First-principles data

According to HSE06 + SOC, niobium arsenide (NbAs) [I4₁md] has an intrinsic S at 300 K of -1 uV/K, an intrinsic S at 600 K of -1 uV/K and an intrinsic S at 900 K of -4 uV/K.

According to r²SCAN + SOC, H₂LiNSr₂ [Pnma] (remark: The holes are so heavy that they may hop rather than move in bands, which the calculation assumes) has an intrinsic S at 900 K of -758 uV/K.

At the r²SCAN + SOC level, bismuth magnesium sulfide (Bi₂MgS₄) [C2/m] shows a Seebeck coefficient S of the undoped material in its most conductive direction at 900 K of -473 uV/K, a thermopower S at 900 K (undoped, direction of second-highest electrical conductivity) of 175 uV/K and a Seebeck coefficient α without doping (third most conductive axis, T = 900 K) of -126 uV/K.

According to r²SCAN + SOC, barium vanadium nitride (BaVN₂) [Cmce] (remark: The undoped crystal's own electrons and holes change the coefficient by 10 μV/K or more up to 10¹⁸ per cm³ at 300 K, up to 10²⁰ at 600 K and up to 10²¹ at 900 K, and the second set's often at heavier doping and lower temperature too. Those values, of which some even have their sign reversed, hang on the gap, and on giving electrons and holes the same relaxation time. r2SCAN usually makes a gap too narrow) has a Seebeck coefficient along a at zero doping and T = 300 K of -170 uV/K, a Seebeck coefficient along a at zero doping and T = 600 K of -251 uV/K, a Seebeck coefficient along a at zero doping and T = 900 K of -264 uV/K, an undoped b-axis Seebeck coefficient at 300 K of 410 uV/K, an undoped b-axis Seebeck coefficient at 600 K of 228 uV/K and an undoped b-axis Seebeck coefficient at 900 K of 128 uV/K.

According to r²SCAN + SOC, bismuth zinc palladium oxide (Bi₂ZnPdO₆) [R3] (remark: The undoped crystal's own electrons and holes change the coefficient by 10 μV/K or more up to 10¹⁸ per cm³ at 600 K and up to 10¹⁹ at 900 K, and the second set's often at heavier doping and lower temperature too. Those values, of which some even have their sign reversed, hang on the gap, and on giving electrons and holes the same relaxation time. r2SCAN usually makes a gap too narrow. HSE06 gives these bands a gap of 1.74 eV) has a Seebeck coefficient along a at zero doping and T = 600 K of -606 uV/K, a Seebeck coefficient along a at zero doping and T = 900 K of -424 uV/K, a Sc (undoped, 600 K) of -423 uV/K and a Sc (undoped, 900 K) of -342 uV/K.

At the r²SCAN + SOC level, ClInS₄Sb₂ [C2/m] shows a Seebeck coefficient S of the undoped material in its most conductive direction at 900 K of -743 uV/K, a thermopower S at 900 K (undoped, direction of second-highest electrical conductivity) of -41 uV/K and a Seebeck coefficient α without doping (third most conductive axis, T = 900 K) of -181 uV/K.

At the HSE06 + SOC level, niobium selenide (Nb₂Se₉) [P-1] shows a Seebeck coefficient S of the undoped material in its most conductive direction at 900 K of -823 uV/K, a thermopower S at 900 K (undoped, direction of second-highest electrical conductivity) of 75 uV/K and a Seebeck coefficient α without doping (third most conductive axis, T = 900 K) of -122 uV/K.

At the r²SCAN + SOC level, AlBMo MAB phase (remark: The undoped crystal's own electrons and holes change the coefficient by 10 μV/K or more up to 10²¹ per cm³ at 300 K, up to 10²¹ at 600 K and up to 10²¹ at 900 K, and the second set's often at heavier doping and lower temperature too. Those values, of which some even have their sign reversed, hang on the overlap, and on giving electrons and holes the same relaxation time. r2SCAN can close a real gap. HSE06 gives these bands no gap) shows an intrinsic S at 300 K of -13 uV/K, an intrinsic S at 600 K of -18 uV/K and an intrinsic S at 900 K of -15 uV/K.